## B6 Ba2 Mg1 O12 [R-3, No. 148]
DFT-HSE06 results
calculated Eg^dir: 7.41 eV
ρ_calc: 3.78 g/cc
energy relative to competing phases: 9 meV per atom

## Co1 Nd2 Ru1 Si2 [P-4m2, No. 115]
DFT-r2SCAN results
enthalpy of formation: -0.7 eV/atom

## O12 W2 Y5 (11-2) surface [C2/m, No. 12]
r2SCAN+U results
remark: with the H2O split
energy change upon H2O adsorption on a metal or metalloid ion: -1.26 eV
cation-site adsorption energy of CO relative to that of H2O: 0.38 eV

## As2 Ga2 Sr1 [P63/mmc, No. 194]
DFT-r2SCAN results
ρ_calc: 5.13 g/cc
energy relative to competing phases: 13 meV per atom
cohesive energy Ec: 3.42 eV/atom
measured: As2 Ga2 Sr1 (monoclinic, P2/m): density 5.175 g/cm³ (200 K, X-ray density)